Q: What does r²SCAN give for MgPSe₂Br in C2/m (remark: without LO-TO splitting)?
A: The ω_max(Γ) is 384 cm^-1.